Calculated properties

According to r2SCAN+rVV10, monoclinic Pb3(PO4)2 (C2/c) has a nearest-neighbour P–O distance of 1.54 Å and a nearest-neighbour Pb–O distance of 2.37 Å.
At the r2SCAN+rVV10 level, GaAgBa$_{2}$N (#11) shows a nearest-neighbour Ga–N distance of 1.88 Å, a nearest-neighbour Ag–Ga distance of 2.63 Å and a nearest-neighbour Ba–N distance of 2.66 Å.
According to r2SCAN+rVV10, RhCsTe$_{2}$ (#166) has a nearest-neighbour Rh–Te distance of 2.70 Å and a nearest-neighbour Cs–Te distance of 3.71 Å.
At the r2SCAN level, NiGa2Al6 (Immm) shows a nearest-neighbour Ni–Al distance of 2.39 Å and a nearest-neighbour Ga–Al distance of 2.61 Å.
At the r2SCAN+rVV10 level, PaLiCsS$_{3}$ (#63) shows a nearest-neighbour Li–S distance of 2.41 Å, a nearest-neighbour Pa–S distance of 2.75 Å and a nearest-neighbour Cs–S distance of 3.53 Å.
At the r2SCAN level, Al$_{2}$YGe (#123) shows a smallest aluminum–aluminum separation d$_{min}$ of 2.94 Å and a nearest-neighbour Y–Ge distance of 2.94 Å.
According to r2SCAN+rVV10, HgRb$_{6}$O$_{2}$ (#162) has a nearest-neighbour Rb–O distance of 2.73 Å and a nearest-neighbour Rb–Hg distance of 3.77 Å.
At the r2SCAN+rVV10 level, Ni2SbSe2 (P63/mmc) shows a nearest-neighbour Ni–Se distance of 2.40 Å and a nearest-neighbour Ni–Sb distance of 2.55 Å.
At the r2SCAN+rVV10 level, Y$_{6}$AsTe$_{5}$ (#12) shows a nearest-neighbour Y–As distance of 2.80 Å and a nearest-neighbour Y–Te distance of 3.06 Å.
According to r2SCAN, Ru$_{6}$MgSi$_{5}$ (#71) has a nearest-neighbour Ru–Si distance of 2.49 Å and a nearest-neighbour Mg–Ru distance of 2.59 Å.
At the r2SCAN+rVV10 level, C$_{10}$H$_{7}$N$_{5}$O$_{2}$ (#9) shows a nearest-neighbour H–N distance of 1.01 Å, a nearest-neighbour C–H distance of 1.08 Å, a nearest-neighbour C–N distance of 1.16 Å, a nearest-neighbour O–N distance of 1.23 Å and a smallest nitrogen–nitrogen separation d$_{min}$ of 1.36 Å.
At the r2SCAN+U level, Co$_{2}$CeCsF$_{8}$ (#148) shows a nearest-neighbour Co–F distance of 1.91 Å, a nearest-neighbour Ce–F distance of 2.40 Å and a nearest-neighbour Cs–F distance of 3.14 Å.
According to r2SCAN, Sn$_{4}$Pd$_{15}$Mn (#123) has a nearest-neighbour Mn–Pd distance of 2.76 Å, a smallest palladium–palladium separation d$_{min}$ of 2.76 Å and a nearest-neighbour Pd–Sn distance of 2.80 Å.
At the r2SCAN+rVV10 level, CuNiTe2 (P-4m2) shows a nearest-neighbour Cu–Te distance of 2.54 Å and a nearest-neighbour Ni–Te distance of 2.54 Å.
According to r2SCAN, InZn$_{2}$Au$_{4}$ (#166) has a nearest-neighbour Au–Zn distance of 2.58 Å and a nearest-neighbour Au–In distance of 2.88 Å.
According to r2SCAN, RuY$_{3}$Ge$_{3}$ (#12) has a nearest-neighbour Ru–Ge distance of 2.43 Å, a smallest germanium–germanium separation d$_{min}$ of 2.70 Å and a nearest-neighbour Y–Ge distance of 2.93 Å.
At the r2SCAN level, Al$_{7}$Pd$_{16}$Y$_{6}$ (#225) shows a nearest-neighbour Pd–Al distance of 2.58 Å and a nearest-neighbour Y–Pd distance of 3.01 Å.
At the r2SCAN level, AgCuLa$_{2}$As$_{2}$O$_{2}$ (#115) shows a nearest-neighbour La–O distance of 2.39 Å, a nearest-neighbour Ag–As distance of 2.54 Å and a nearest-neighbour Cu–As distance of 2.54 Å.
According to r2SCAN, CuRh$_{2}$Y$_{3}$ (#164) has a nearest-neighbour Y–Rh distance of 2.95 Å and a nearest-neighbour Y–Cu distance of 2.97 Å.
At the r2SCAN level, Ir$_{6}$NiV (#69) shows a smallest iridium–iridium separation d$_{min}$ of 2.62 Å, a nearest-neighbour Ni–Ir distance of 2.66 Å and a nearest-neighbour V–Ir distance of 2.66 Å.
According to r2SCAN+rVV10, C$_{40}$H$_{24}$F$_{4}$N$_{2}$O$_{8}$Rh$_{2}$ (#2) has a nearest-neighbour H–C distance of 1.08 Å, a nearest-neighbour C–O distance of 1.27 Å, a nearest-neighbour C–F distance of 1.34 Å, a nearest-neighbour N–C distance of 1.35 Å, a smallest carbon–carbon separation d$_{min}$ of 1.37 Å and a nearest-neighbour Rh–O distance of 2.03 Å.
According to r2SCAN, Ga$_{12}$InZn$_{6}$ (#166) has a nearest-neighbour Zn–Ga distance of 2.68 Å and a nearest-neighbour In–Ga distance of 2.85 Å.
At the r2SCAN level, Rh$_{3}$Cs$_{2}$O$_{6}$ (#12) shows a nearest-neighbour Rh–O distance of 2.05 Å and a nearest-neighbour Cs–O distance of 2.96 Å.
According to r2SCAN, SnRhFeTi (#216) has a nearest-neighbour Fe–Sn distance of 2.69 Å, a nearest-neighbour Ti–Fe distance of 2.69 Å and a nearest-neighbour Ti–Rh distance of 2.69 Å.
At the r2SCAN level, Pd$_{2}$FeTi (#123) shows a nearest-neighbour Fe–Pd distance of 2.72 Å and a nearest-neighbour Ti–Pd distance of 2.72 Å.
At the r2SCAN level, ZrTi3Pd12 (P4/mmm) shows a nearest-neighbour Ti–Pd distance of 2.74 Å, a smallest palladium–palladium separation d$_{min}$ of 2.75 Å and a nearest-neighbour Zr–Pd distance of 2.77 Å.
At the r2SCAN level, CaIr2GaAs (P4/nmm) shows a nearest-neighbour Ir–As distance of 2.42 Å, a nearest-neighbour Ir–Ga distance of 2.53 Å and a nearest-neighbour Ca–Ir distance of 3.11 Å.
According to r2SCAN, BeNi$_{2}$Si$_{2}$ (#164) has a nearest-neighbour Ni–Si distance of 2.26 Å and a nearest-neighbour Ni–Be distance of 2.29 Å.
At the r2SCAN level, Cu$_{3}$Ni$_{2}$Ba (#63) shows a nearest-neighbour Ni–Cu distance of 2.42 Å and a nearest-neighbour Ba–Cu distance of 3.08 Å.
At the r2SCAN level, NbCo5Al4 (P4/mmm) shows a nearest-neighbour Co–Al distance of 2.45 Å and a nearest-neighbour Nb–Co distance of 2.67 Å.
According to r2SCAN+rVV10, K2UTiTe4 (P2/m) has a nearest-neighbour Ti–Te distance of 2.94 Å, a nearest-neighbour U–Te distance of 3.07 Å and a nearest-neighbour K–Te distance of 3.39 Å.
According to r2SCAN+rVV10, NpNa$_{3}$Cl$_{6}$ (#148) has a nearest-neighbour Na–Cl distance of 2.71 Å and a nearest-neighbour Np–Cl distance of 2.75 Å.